Calculated properties

Trimethylindium adsorbed on a full inhibitor layer of (dimethylamino)trimethylsilane (bound by SiMe3(NMe2) + H* → SiC3H9* + C2H7N; 2.5 per nm²) on amorphous HfO<sub>2</sub> with 6.7 OH/nm² (1.19 nm² cell) was studied in transition-state theory on HSE06-D3(BJ)//r2SCAN+rVV10 (remark: not checked against measurements; one patch of a glass that a learned potential made; with estimated vibrations), where its log10 of the rate constant for non-dissociative desorption in s⁻¹ at 150 °C equals 11.4. The reaction MoO2Cl2 → MoO2Cl* + Cl* at a full inhibitor layer of (dimethylamino)trimethylsilane (bound by SiMe3(NMe2) → SiC5H14N* + ½ H2; 1.9 per nm²) on clean Cu(110) (1.08 nm² cell, gas at 10 Pa) was studied in transition-state theory on rev-vdW-DF2//r2SCAN+rVV10 (remark: not checked against measurements; from a constrained structure, not a true saddle; the product can fall back, so it assumes a further step that takes 1 s; the top may be a constrained point on the way into the layer; with estimated vibrations), where its log10 of the net rate per site in s⁻¹ at 250 °C, ignoring competing reactions equals -2.6, its log10 of the net rate per site in s⁻¹ at 400 °C, ignoring competing reactions equals -3.2 and its log10 of the net rate per site in s⁻¹ at 550 °C, ignoring competing reactions equals -5.0. The reaction C6H5* + H2 → C6H6 + H* at a full inhibitor layer of C6H6 (bound by C6H6 → C6H5* + ½ H2; 2.7 per nm²) on clean W(110) (1.48 nm² cell, gas at 10 Pa) was studied in transition-state theory on rev-vdW-DF2//r2SCAN+rVV10 (remark: r2SCAN+rVV10 missed its lab check on layers' densities and losses), where its Arrhenius activation energy of the gaseous product's desorption step, 250 °C equals 2.17 eV and its log10 k<sub>des</sub> (k<sub>des</sub> in s⁻¹) for the gaseous product at 250 °C equals -3.4. The reaction Ru(EtCp)2 → C14H17Ru* + H* (by C-H scission, on the surface's metal atoms; Ru(EtCp)2 = bis(ethylcyclopentadienyl)ruthenium) at a full inhibitor layer of butanethiol (bound by BuSH → C4H9S* + ½ H2; 5.7 per nm²), less one molecule per cell, on Ru(0001), with a quarter layer of O in hcp hollows (2×2) (1.76 nm² cell, gas at 10 Pa) was studied in transition-state theory on optB88-vdW//r2SCAN+rVV10 (remark: not checked against measurements; an unconfirmed saddle; the reference layer relaxed to a lower form; with estimated vibrations), where its activation energy for reaction out of the adsorbed state from the Arrhenius equation at 250 °C equals 1.78 eV, its log10 of the first-order rate constant for reaction of the adsorbed species, in s⁻¹, at 250 °C equals -3.1 and its log10 of the fraction of impinging molecules that react at 250 °C equals -14.8. Bis(1-dimethylamino-2-propoxo)copper adsorbed on methylated a-SiO<sub>2</sub> (SiOCH model) with 2.8 Si-CH<sub>3</sub> and 1.4 OH per nm² (1.45 nm² cell, gas at 10 Pa) was studied in transition-state theory on r2SCAN+rVV10 (remark: not checked against measurements; one patch of a glass that a learned potential made; the slab may have a lower form), where its base-10 logarithm of the equilibrium fractional coverage of the intact adsorbate at 250 °C, without reactions equals -2.4. Within r2SCAN+rVV10, methoxo(methyl)bis(methylcyclopentadienyl)hafnium adsorbed on TiN(111) + 1 ML O (next-layer N sites) + 1/3 ML H (on O) (1.62 nm² cell) is found to have a closest approach of the molecule's O to any surface H atom of 1.65 Å, a Δd<sub>max</sub>(Hf–O)/d<sub>0</sub> upon adsorption of 4 % and a total Bader charge of the adsorbed molecule of 0.05 e. Within transition-state theory on HSE06-D3(BJ)//r2SCAN+rVV10, the reaction Mo(PhEt)2 → Mo(PhEt)* + PhEt (Mo(PhEt)2 = bis(ethylbenzene)molybdenum) on amorphous WO3 with 4.1 OH per nm² (a model of tungsten's native oxide) (1.46 nm² cell, gas at 10 Pa) (remark: r2SCAN+rVV10 missed its lab check on sticking probabilities; a lower path may exist; an upper limit; from a constrained structure, not a true saddle; its electronic state is in doubt; one patch of a glass that a learned potential made; with estimated vibrations) is found to have a log10 of the fraction of impinging molecules that react at 250 °C of -2.8.